First-principles data

compound & system & method & remark & result \\
\hline
(101) surface of α-cristobalite SiO2 with a single-silanol density of 4.9 nm⁻² & surface O atom (bonded to H and Si, and to Hf of the adsorbate; level with the adsorbate-free surface's top heavy atom) beside the adsorbed product of the step O-Hf(NEt2)3* + H2O → O-Hf(NEt2)2(OH)* + HNEt2 (earlier: Hf(NEt2)4 binds at O-H and loses NEt2 as HNEt2), adsorption density 0.61 nm⁻² & r²SCAN on r²SCAN+rVV10 geometries & the product may have lower forms & Bader charge of O (ground state) -1.50 e; Bader charge of O (with the core hole, counting its charge) -0.91 e \\
hydroxylated monoclinic HfO2(-111), with 2.3 terminal OH and 2.3 bridging OH per nm² & surface O atom (bonded to 2 Hf, and to C of the adsorbate; 0.4 Å below the adsorbate-free surface's top heavy atom) beside reacted CF2 (split into CHF (with H from the slab, on O) and F (on Hf)), coverage 0.76 per nm² & r²SCAN on r²SCAN+rVV10 geometries & other products may be lower & Bader charge of O (ground state) -1.29 e \\